formula; symmetry; method; energy above hull [meV/atom]; cohesive energy [eV/atom]; density [g/cm³]
CoSeCl; P21/m; r2SCAN+rVV10; 71; 3.65; 5.06